Task: estimate the GGA-PBEsol result for B2GaN2P (space group P3m1) (P = 8 GPa).
Answer: cell parameter a 2.967 Å, c lattice constant 7.349 Å, D_calc 4.456 g cm⁻³, avg. NN distance rNN 1.728 Å, shortest N nearest-neighbour distance 1.545 Å and distance from nitrogen to the furthest atom in its first coordination sphere 1.934 Å